DFT results

formula  symmetry  system  theory  remark  result
NbP  I41md  slip by [100] on (010), between atomic planes 1.67 Å apart  PBEsol on r2SCAN geometries  not checked against measurements  unstable SFE with both in-plane and out-of-plane relaxation 2299 mJ/m²
ZnS  F-43m  γ-line for a rigid shift of 1/6[11-2] on the (111) plane, slip between the narrowly spaced planes (glide set), 3% out-of-plane compression, p–V-type work against that constant normal stress counted  LDA on r2SCAN geometries  not checked against measurements  γ_usf with in-plane atomic positions held fixed and relaxation along the plane normal 1014 mJ/m²; generalized stacking fault energy (GSFE) at the end of the slip path, relaxed only normal to the fault plane 26.7 mJ/m²